| Formula | Method | Remark | Result |
|---|---|---|---|
| largely disordered Sr3Ir/a-Al2O3, with 2 O/nm² at the interface | r2SCAN | a learned potential made the glass | workfunction of the detached gate metal 2.712 eV; W_sep (unrelaxed) 2.973 J m⁻² |
| GaSb–In0.25Ga0.75As0.375Sb0.625 heterointerface (substrate: GaSb(110)) | HSE06+SOC | - | conduction band offset Ec(In0.25Ga0.75As0.375Sb0.625) − Ec(GaSb) -0.490 eV; valence band offset Ev(GaSb) − Ev(In0.25Ga0.75As0.375Sb0.625) 0.130 eV; calculated band gap of GaSb 0.593 eV; calculated band gap of In0.25Ga0.75As0.375Sb0.625 0.233 eV |
| crystalline Nb3TiN4/a-HfSiO4, with 2 O/nm² at the interface | r2SCAN | a learned potential made the glass; this method failed its lab check | effective gate work function φm,eff 4.887 eV |
| Pnma YScO3(100)/P-43m Cu3TaS4(110) | r2SCAN+rVV10 | - | ideal work of separation (W_sep) 1.14 J m⁻²; minimum distance across the interface d_min 1.80 Å; dipole-induced potential shift at the interface 0.01 eV |
| R-3c AlF3(0001) on P63/mmc BaAgSb(0001) | r2SCAN+rVV10 with HSE06 band edges | - | valence band offset Ev(AlF3) − Ev(BaAgSb) -8.34 eV; conduction band offset Ec(AlF3) − Ec(BaAgSb) 2.05 eV |
| vertical WTeSe/MoTeSe heterostructure of monolayers | r2SCAN+rVV10 with HSE06 band edges | this method failed a lab check: barrier for holes | valence band offset Ev(MoTeSe) − Ev(WTeSe) -0.338 eV |
| I4/mmm TiH2(101) on Cmce Ba2PdF6(111) | r2SCAN+rVV10 | - | minimum distance across the interface d_min 1.87 Å; dipole-induced potential shift at the interface 1.38 eV |
| Fm-3m LaH2(111)/Fm-3m CaF2(111) | r2SCAN+rVV10 | this method failed a lab check: work of separation | ideal work of separation (W_sep) 1.11 J m⁻² |
| F-43m ZnS(110)/I-42d MgSiAs2(100) | r2SCAN+rVV10 | - | ideal work of separation (W_sep) 0.57 J m⁻²; minimum distance across the interface d_min 2.28 Å; dipole-induced potential shift at the interface -0.06 eV |
| Pmmn Ag3Sn(001) on Fm-3m RbCl(100) | r2SCAN+rVV10 with HSE06 band edges | this method failed a lab check: a barrier's change between two metals on one substrate | Schottky barrier height for electrons 2.55 eV; Schottky barrier height for holes 3.74 eV |
| RhBi2 on a ZnO(0001) substrate | r2SCAN | - | interfacial energy 1.24 J m⁻² |
| vertical W0.75Mo0.25S2/ZrS2 heterostructure of monolayers | HSE06 with r2SCAN's spin-orbit shift | - | calculated band gap of ZrS2 1.981 eV; calculated band gap of W0.75Mo0.25S2 2.048 eV |